formula & space group & functional & result \\
\hline
Fr3Cu3Sb2 & R-3m & r²SCAN+rVV10 & formation energy -0.23 eV per atom \\
UAm3O7 & Cmcm & HSE06 & calculated least direct gap 2.19 eV \\
Pd9CuIn2 & P4/mmm & r2SCAN & formation energy -0.33 eV per atom \\
Eu$_{2}$CuTe$_{4}$ & P$\bar{4}$m2, #115 & r²SCAN+rVV10 & calculated band gap 0.00 eV \\
U$_{2}$Co$_{2}$Al & P4/mbm, #127 & r2SCAN & states at Fermi level with spin-orbit coupling 1.12 per eV per atom \\
NbAu4Zn3 & P4/mmm & r2SCAN & formation energy -0.21 eV per atom \\
Rh$_{2}$GeBi & Pmc2$_{1}$, #26 & r2SCAN & field gradient Vzz (Ge) 15.0 ×10²¹ V/m²; field gradient's asymmetry (Ge) 0.43; quadrupole coupling size (Ge) 71.1 MHz; highest NQR line (Ge) 11.7 MHz; field gradient Vzz (Bi) 23.1 ×10²¹ V/m²; field gradient's asymmetry (Bi) 0.76 \\
Mn$_{3}$Pd$_{20}$P$_{6}$ & Fm$\bar{3}$m, #225 & r2SCAN & mean Bader charge (Mn) 1.02 e; mean Bader charge (Pd) -0.16 e; mean Bader charge (P) 0.01 e \\
Sr6Co3ScO12 & P1 & r²SCAN+U & volume 12.8 Å³ per atom \\
MgRh$_{2}$P & Cmcm, #63 & r2SCAN & formation energy -0.74 eV per atom \\
La$_{5}$Mg$_{3}$ & P4/mmm, #123 & r2SCAN & magnetisation 0.083 T; spin polarisation at Fermi level 16 % \\
YBiTeO6 & P-31c & r2SCAN & field gradient Vzz (Y) 10.6 ×10²¹ V/m²; field gradient's asymmetry (Y) 0.00; field gradient Vzz (Bi) -1.64 ×10²¹ V/m²; field gradient's asymmetry (Bi) 0.00; quadrupole coupling size (Bi) 16.7 MHz; highest NQR line (Bi) 2.79 MHz \\